Formula & Space group & Method & Remark & Result \\
\hline
MnSc$_2$Se$_2$S$_2$ & Cm & r2SCAN and PBEsol+U & signs depend on the cell's orientation & piezoelectric strain coefficient d$_{11}$ 1.8 pC/N; piezoelectric strain coefficient d$_{12}$ 0.6 pC/N; piezoelectric strain coefficient d$_{13}$ -2.3 pC/N; piezoelectric strain coefficient d$_{15}$ -1.3 pC/N; piezoelectric strain coefficient d$_{24}$ 2.3 pC/N; piezoelectric strain coefficient d$_{26}$ -2.4 pC/N \\
La$_2$CuTiO$_6$ & P2$_1$/c & r2SCAN and HSE06 & - & high-frequency relative permittivity 4.94; lattice contribution to the static dielectric constant 30.5; refractive index 2.22; double refraction 0.044; below-bandgap Fresnel reflectance 0.144; electronic polarizability 16.7 Å³ per formula unit \\